Calculations on a gain peak (mostly the symmetric N-H stretch of NH2 bonded to Si) in the infrared difference spectrum (after less before, reacting groups only, field normal to the surface, 20 cm-1 line width) of the step NH3(g) → NH2* + H* (at the two atoms of one dimer (bare Si and bare Si)) on (2×1) reconstruction of clean Si(001) (lateral cell size 2.4 nm²) with r²SCAN+rVV10 (remark: the product may have lower forms) yield a ν̃_harm of 3517 cm⁻¹.
With rev-vdW-DF2, we obtain for the band of the rock of CH3 bonded to N (mixed with the rock of CH3 bonded to C; the higher in wavenumber of 2 such; 2 modes per cell) at the reacting site after the step O-H* + O-Hf(NEtMe)3* → (O)2Hf(NEtMe)2* + HNEtMe (earlier: Hf(NEtMe)4 binds at O-H and loses NEtMe as HNEtMe) on a-SiO2 surface at a coverage of 4.1 OH/nm² (lateral cell size 1.5 nm²) (remark: such values missed their lab check in r2SCAN+rVV10; one small patch, and a learned potential made the glass; the product may have lower forms) a harmonic band position averaged over modes with intensities as weights of 1206 cm⁻¹.
Calculations on the band of the bend of OH bonded to Ge (the lower in wavenumber of 2 such; one mode per cell) at the reacting site after the step O-H* + Hf(NEtMe)4 → O-Hf(NEtMe)3* + HNEtMe on Ge(100)-(2×1), with one OH and one H on each dimer, and every OH on the same side of the row (1.3 nm² cell) with rev-vdW-DF2 (remark: the product may have lower forms) yield a ν̃_harm of 951 cm⁻¹.
With DFT-r2SCAN, we obtain for a N dopant on an O site adjacent to a F dopant on an O site in alpha-Al2O3 (space group R-3c, no. 167) (charge 0, C1 symmetry, local vibrational mode: the only one) (remark: its lab check passed, but had no case like this) a ν_harm of 935 cm⁻¹ and a harmonic vibrational frequency with the defect's ¹⁴N replaced by ¹⁵N of 913 cm⁻¹.